Calculated properties

yttrium hafnium sulfide (Y2HfS5) in Pnma, (011) face
functional: r²SCAN
surface energy per unit area: 0.68 J m⁻²

S1 Se1 Ti1 in P21/m, (001) face
functional: r²SCAN+rVV10
surface energy per unit area: 0.18 J m⁻²